Simulation summary

Crystal	Space group	System	Functional	Remark	Result
AgPdSc	Cmcm, #63	+1.5% shear deformation between [010] and [100]	r²SCAN+SOC	-	electronic DOS in a window of about ±0.2 eV centered on the Fermi energy 0.462 states/eV per atom
Hf3Sn2Zr	P-4m2, #115	-	r²SCAN+SOC	-	electronic DOS in a window of about ±0.2 eV centered on the Fermi energy 0.661 states/eV per atom
Hf2RhZr	P4/mmm, #123	+1.6% strain along [110], no Poisson relaxation	DFT-PBEsol	-	electronic DOS in a window of about ±0.2 eV centered on the Fermi energy 0.923 states/eV per atom; average Fermi velocity 3.512 10⁵ m/s; E_strain 3.213 meV/atom; uniaxial stress (tension positive) 3.269 GPa
IrPtW2	P4/mmm, #123	-	DFT-r2SCAN	doubtful	electronic DOS in a window of about ±0.2 eV centered on the Fermi energy 0.469 states/eV per atom; average Fermi velocity 5.675 10⁵ m/s; Drude ħω_p (c-axis component) 4.765 eV